Simulation summary

Crystal; Space group; Case; Theory; Remark; Enthalpy of dissolution of the solute from its elemental form [eV]
tricobalt boride; Pnma; isolated Sn impurity; r²SCAN; "it replaces Co; with a chemical potential of 0.0 eV for the replaced atom"; 1.79
MoRu3; P-6m2; isolated Co impurity; r²SCAN; "it replaces Mo; with a chemical potential of 0.0 eV for the replaced atom"; -0.22
C11b moly disilicide; -; isolated Ge impurity; r²SCAN; "it replaces Si; with a chemical potential of -0.55 eV for the replaced atom"; 0.15
CCr6N2; P-31m; isolated Si impurity; r²SCAN; "it replaces Cr; with a chemical potential of 0.0 eV for the replaced atom"; 1.12